Simulation summary

Compound	Space group	Theory	Remark	Formation energy [eV atom⁻¹]	expt.
TiAg₂S₂Te	Cmc2₁, orthorhombic	MACE-MPA-0 (machine-learned potential)	-	-0.50	-
ZnCoZr₂	P4/mmm, tetragonal	r2SCAN+rVV10	not the ground state; doubtful	-0.21	-
Ca5MnSe6	C2/m	DFT (r2SCAN)	-	-2.06	-
NiSiP₂	P4̄m2, tetragonal	MACE-MPA-0 (machine-learned potential)	-	-0.29	-
Sn₆PdCu	R3̄, rhombohedral	hybrid DFT (HSE06)	-	-0.04	-
ZnS	P3m1, trigonal	SG4	doubtful: it includes the strain energy of another functional's geometry	-0.74	ZnS (zincblende, F-43m): formation enthalpy = -205 kJ/mol (298 K)
TiCo5Al4	P4/mmm	SevenNet-l3i5 (machine-learned potential)	-	-0.62	-
ordered CdS₀.₂₅Se₀.₇₅	P3m1, trigonal	DFT (LDA)	doubtful: it includes the strain energy of another functional's geometry	-0.56	-